Task: estimate the hybrid DFT (HSE06) result for SrGe$_{2}$IBr$_{5}$ [Cm, No. 8] (remark: doubtful: it includes the strain energy of another functional's geometry).
Answer: ΔE$_{mix}$ vs. C2/m SrGe$_{2}$Br$_{6}$ and C2/m SrGe$_{2}$I$_{6}$ -0.581 meV per atom